Relaxed structures from a DFT study of the aqueous cleavage of the Si-Si bond of SiH(SiH3)2-SiH3 (a cluster model of silicon) by F⁻; 2 further explicit waters

They can include metastable forms and fragments. Learned potentials proposed many of the starting structures.

The reactants' complex (1 F, 14 H, 2 O and 4 Si atoms, charge -1, singlet), relaxed in B3LYP-D4 in a continuum of water:
21
pbc="F F F"
Si -0.822 1.799 -0.963
Si -1.614 -0.007 0.295
Si -1.217 -2.032 -0.812
Si -0.637 -0.04 2.422
F 1.111 -0.185 -0.076
O 2.858 1.304 1.07
O 2.233 -0.788 -2.305
H -0.206 1.364 -2.243
H -1.945 2.716 -1.33
H 0.157 2.622 -0.209
H -3.096 0.143 0.467
H -0.64 -1.811 -2.165
H -2.483 -2.798 -1.005
H -0.293 -2.91 -0.047
H 0.229 1.149 2.645
H 0.181 -1.262 2.637
H -1.675 -0.021 3.494
H 2.156 0.733 0.637
H 2.393 1.762 1.784
H 1.772 -0.557 -1.444
H 1.539 -1.182 -2.853

The products' complex (1 F, 14 H, 2 O and 4 Si atoms, charge -1, singlet), relaxed in B3LYP-D4 in a continuum of water:
21
pbc="F F F"
Si -2.124 -0.267 0.138
Si -0.656 0.785 -1.374
Si 1.643 0.327 -1.15
Si 0.859 0.771 2.801
F -0.698 -0.944 -2.289
O -0.686 2.424 -0.693
O 0.07 -3.368 -1.567
H -1.657 -1.618 0.557
H -3.476 -0.463 -0.468
H -2.341 0.513 1.394
H -1.176 1.294 -2.67
H 1.913 -1.06 -0.675
H 2.343 1.243 -0.199
H 2.354 0.463 -2.458
H 0.074 0.525 4.035
H 2.302 0.851 3.133
H 0.421 2.049 2.188
H -0.391 2.497 0.226
H 0.631 -0.335 1.841
H -0.211 -2.452 -1.814
H 0.807 -3.234 -0.954

An intermediate (1 F, 14 H, 2 O and 4 Si atoms, charge -1, singlet), relaxed in B3LYP-D4 in a continuum of water:
21
pbc="F F F"
Si 0.606 -0.931 -1.705
Si 1.224 -0.027 0.364
Si 1.403 -2.316 1.315
Si -0.474 0.48 1.894
F 1.247 1.733 -0.315
O -2.823 0.824 -1.074
O -0.909 2.789 -1.409
H 0.234 0.04 -2.774
H 1.718 -1.762 -2.257
H -0.553 -1.851 -1.527
H 2.661 0.189 0.71
H 0.182 -3.193 1.31
H 2.444 -3.165 0.638
H 1.836 -2.33 2.755
H 0.052 0.415 3.289
H -1.123 1.816 1.748
H -1.556 -0.542 1.807
H -3.22 0.994 -0.208
H -2.148 1.537 -1.182
H -0.078 2.412 -1.024
H -0.724 2.888 -2.355

An intermediate (1 F, 14 H, 2 O and 4 Si atoms, charge -1, singlet), relaxed in B3LYP-D4 in a continuum of water:
21
pbc="F F F"
Si -1.789 1.888 0.271
Si -2.269 -0.386 -0.068
Si -0.71 -1.848 0.907
Si 0.8 -0.025 -2.093
F -3.707 -0.667 0.736
O 2.403 1.167 1.924
O 3.475 -0.381 -0.12
H -2.776 2.504 1.203
H -0.439 2.038 0.874
H -1.83 2.651 -1.003
H -2.625 -0.725 -1.466
H 0.358 -1.066 1.579
H -0.085 -2.736 -0.107
H -1.366 -2.708 1.932
H -0.331 0.014 -1.036
H 0.323 1.218 -2.841
H 0.11 -1.044 -2.996
H 1.447 1.134 1.766
H 2.785 0.6 1.213
H 3.482 -1.32 0.126
H 2.742 -0.309 -0.801
